r2SCAN gives the (100) surface of Pd5Au7 (space group C2/m) a surface energy per unit area of 1.31 J/m2.

r2SCAN predicts that CrB-type YSi (space group #63) has a mean atomic volume of 21.7 Å^3/atom.

r2SCAN predicts that Ba2OTe (space group #129) has a shear modulus G of 17 GPa and a modulus of elasticity of 44 GPa.

AFQMC on cohesion (against r2SCAN+rVV10) gives NaBaBO3 (space group C2/m) a ΔE_coh (AFQMC − DFT) of -0.18 eV per atom.

r2SCAN predicts that the (10-11) surface of Mn2AlC (space group #194) has a surface energy per unit area of 1.82 J/m2.

r2SCAN gives YMoN3 (space group #15) a total magnetic moment per atom of 0.00 μ_B/atom.

r2SCAN+rVV10 gives LiYS2 (space group #166) a density ρ of 3.30 g/cm³, an energy above the lowest-energy combination of other phases of -51 meV/atom and a cohesive energy of 5.17 eV per atom.

r2SCAN gives the (021) surface of epsilon-Cu3Sn (space group Pmmn) a WF of 4.46 eV.